Simulation summary

compound; space group; system; functional; remark; result
Ti3SiC2; P63/mmc; Be on C's site; DFT (r2SCAN); -; "partial charge on beryllium from Bader analysis -0.61 e; atomic magnetic moment of beryllium 0 μ_B; defect relaxation volume 6.7 Å^3; minimum Be-Ti distance 2.21 angstrom"
4H-SiC; P63mc; P on Si's site next to vanadium (V, which isn't a vacancy) on Si's site, 4H polytype, charge 0, spin 1, on the quasi-cubic site of Si and the quasi-cubic site of Si, about C1 symmetry, nucleus: Si with 4 C at 1.85 to 1.90 Å, 3.09 Å from the atom with the most spin; hybrid DFT (HSE06); the isotropic part lacks core polarization; "weakest principal silicon-29 hyperfine coupling -14.1 MHz; ²⁹Si hyperfine parameter A_2 (principal values ordered by magnitude) -14.2 MHz; ²⁹Si principal hyperfine coupling constant of largest magnitude -17.4 MHz"
initially clean Cu(100) after adsorption of 23.7 F atoms per nm²; -; surface area of 1.01 nm² per cell; r²SCAN+rVV10; "a rebuilt layer, which a real surface needn't reach; from a provisional projection"; "initial-state average ICOHP of the back bonds to Cu left unbroken, for surface Cu that gains 1 added F neighbors -0.83 eV; ⟨ICOHP⟩ of intact Cu–Cu backbonds, after modification, surface Cu with 1 added F -0.84 eV"
indium gallium oxide (amorphous, 3 In per 1 Ga); -; "O atom (bonded to 4 In; 3.50 Å from the defect) at an O vacancy (charge 0; the missing O was bonded to 4 In; nearest metals In at 1.7 Å, In at 2.3 Å, In at 2.6 Å, In at 2.7 Å and Ga at 2.9 Å)"; HSE06 on r²SCAN geometries; "such values missed their lab check; a learned potential made the glass; it may ionize in a larger cell"; nuclear quadrupole coupling constant C_Q of ¹⁷O 1.01 MHz
α-Al2O3; -; Ru replacing Al, charge -2, spin 1/2, about C1 symmetry, nucleus: O with 3 Al at 1.79 to 1.95 Å and 1 Ru at 2.14 Å, 2.14 Å from the atom with the most spin, mean of 2 alike; r²SCAN on HSE06 geometries; this charge is never the stable one; "quadrupolar coupling constant χ of oxygen-17 2.19 MHz; spin density integrated over the atom's Voronoi cell 0.004 electrons"
Si–N scission of a water-solvated silicon nitride cluster (SiF3-NHSi(NH2)3) by HF in combination with the H3O⁺ cation; -; associative mechanism, 3 additional explicit waters, preformed etchant complex at 1 mol/L; PBE0-D3(BJ)/SMD//B3LYP-D4; this method missed its lab check; "reactant-complex free energy at 25 °C, referenced to the free reactants -32.4 kJ/mol; ΔG(separated reactants → TS1) for Si-F formation with 2 H transfers at 25 °C -18.9 kJ/mol; Gibbs free energy at 25 °C of adduct intermediate Int1 referenced to the infinitely separated reactants -77.5 kJ/mol; TS2 free energy referenced to the free reactants (H-transfer step, T = 25 °C) -42.2 kJ/mol; Gibbs free energy change from the separated reactants to the second intermediate, an adduct, at 25 °C -58.4 kJ/mol; Gibbs free energy of TS3 (Si-O bond formation) relative to the separated reactants at 25 °C -43.9 kJ/mol"
Y interstitial in a-Ta75Si25; -; atom relaxed after insertion at the largest voids, unweighted mean over sites; PBEsol on r²SCAN geometries; "not checked against measurements; a learned potential made the glass"; E_sol vs. bulk Y 2.79 eV
gallium zinc oxide (amorphous, 1 Ga per 1 Zn); -; "Ga atom (with a share of the trapped electrons; neighbours O at 1.82, 1.87 and 1.99 Å; nearest metal Zn at 2.62 Å; 1.5 Å from the defect) at an O vacancy with one H 2.2 Å away (charge -1; as H on metal; the missing O was bonded to 1 Ga and 3 Zn; the metals nearest to the vacant site are Ga at 1.5 Å, Zn at 1.7 Å, Zn at 1.8 Å, Zn at 2.0 Å and Ga at 3.3 Å)"; HSE06 ΔSCF on r²SCAN geometries; "not checked against measurements; a learned potential made the glass; metals trap two of the electrons; without the cell's charged background, about 0.2 eV higher per unit of positive charge"; XPS chemical shift ΔE_b of the Ga 2p level relative to its mean in the defect-free film -0.56 eV
clean Al(111); -; ordered monolayer of the thiol C6H5F9S (R-SH → RS* + ½ H2, R = 1H,1H,2H,2H-perfluorohexyl), packing density 2.42 molecules/nm², 1 per supercell; BEEF-vdW on rev-vdW-DF2 geometries; "not checked against measurements; a thicker slab binds a little more weakly"; SAM formation energy per molecule vs the unfunctionalized surface and gas-phase precursor (negative if exothermic) -1.44 eV
amorphous In-Ga-Zn oxide (In:Ga:Zn = 2:1:2); -; "In atom (bonded to 5 O; 2.86 Å from the defect) at interstitial H (charge -1; as a hydroxyl; nearest metals Zn at 2.4 Å, In at 2.5 Å, Zn at 2.7 Å, In at 2.9 Å and In at 3.0 Å)"; HSE06 on r²SCAN geometries; "such values missed their lab check, which had only other elements; a learned potential made the glass; it may ionize in a larger cell; metals trap two of the electrons, and in HSE06 such forms are almost never as stable as charge +1"; indium-115 quadrupolar coupling C_Q 138 MHz
Al(iPr-amd)Cl2 adsorbed on Al/Cu-terminated θ-CuAl2(101); -; iPr-amd: N,N'-diisopropylacetamidinate; rev-vdW-DF2; -; "r_max(Al–N), adsorbate-internal bonds 2.16 angstrom; r_max(C–N), adsorbate-internal bonds 1.51 angstrom; r_max(Al–Cl), adsorbate-internal bonds 2.65 angstrom"
the aqueous cleavage of the Si-N bond of SiCl(OH)2-NHSiH3 (a cluster model of nitride with leftover Cl) by water (helped by NH3); -; 3 further explicit waters, etchant at 1 mol/L, associative path; r²SCAN-D4/SMD//B3LYP-D4; "this method missed its lab check; the change with temperature is unreliable; ωB97M-V's Si-N barriers are far below those from measured etch rates"; log10 k (Eyring, per bond, k in s⁻¹, 80 °C, 1 M etchant) 4.2